Ca2Rh4InSb3 [C222], Pb substituting for Sb (4-fold site), 1 in 9 by AM05 (remark: doubtful: it includes the strain energy of another functional's geometry) => energy of substitution 1.01 eV